First-principles data

tetragonal ScIrSn4 (No. 125)
functional: r2SCAN meta-GGA
volume: 22.3 Å³/atom